DFT results

C15 ScAl2 (Fd-3m) by r2SCAN => phonon cutoff energy 59 meV
monoclinic NiPd3Si4 (P2_1/m) by r2SCAN => phonon cutoff energy 51 meV
cubic Ni2ZnGe (Fm-3m) by r2SCAN => phonon cutoff energy 31 meV
tetragonal ErRh2Si2 (I4/mmm) by r2SCAN => phonon cutoff energy 58 meV
TeO3 (R-3c), electrons by PBEsol on HSE06 bands => phonon cutoff energy 111 meV
hexagonal YbCuSb (P6_3/mmc) by r2SCAN => phonon cutoff energy 26 meV
Mg3RhAu2In3 (P-62m) by r2SCAN => phonon cutoff energy 29 meV
TiAl3-type TaPd3 by r2SCAN => phonon cutoff energy 29 meV
CaAuIn2 (Cmcm) by r2SCAN => phonon cutoff energy 23 meV
orthorhombic Ru5Si3 (Pbam) by r2SCAN => phonon cutoff energy 53 meV
hexagonal ErNiIn (P-62m) by r2SCAN => phonon cutoff energy 27 meV
cubic ZrTa3C4 (Pm-3m) by PBEsol + spin-orbit coupling => phonon cutoff energy 91 meV
orthorhombic Ca2IrPdZn (Imm2) by PBEsol + spin-orbit coupling => phonon cutoff energy 30 meV
tetragonal RhCu8 (I4/mmm) by r2SCAN => phonon cutoff energy 33 meV
hexagonal Hf4Al3 (P6/mmm) by r2SCAN => phonon cutoff energy 53 meV
hexagonal Ni6BP2 (P-62m) by r2SCAN => phonon cutoff energy 73 meV
rhombohedral Ca2Pt3Zn (R-3m) by PBEsol + spin-orbit coupling => phonon cutoff energy 31 meV
ilmenite magnesium metatitanate, n-type conduction by PBEsol on HSE06 bands (remark: At their thermal speed the carriers would travel less than 0.5 nm between collisions, so transport in bands, which the calculation assumes, doesn't hold) => phonon cutoff energy 104 meV
tetragonal CaIrSi3 (I4mm) by PBEsol + spin-orbit coupling => phonon cutoff energy 55 meV
tetragonal MgZnSe2 (P-4m2), hole-type charge carriers by PBEsol on HSE06 bands + spin-orbit coupling => phonon cutoff energy 43 meV
hexagonal YPtIn (P-62m) by PBEsol + spin-orbit coupling => phonon cutoff energy 24 meV
rhombohedral In2BiTe (R-3m) by PBEsol + spin-orbit coupling => phonon cutoff energy 14 meV
β1-NiZn (P4/mmm) by r2SCAN => phonon cutoff energy 34 meV
monoclinic Nb7P4 (C2/m) by PBEsol => phonon cutoff energy 56 meV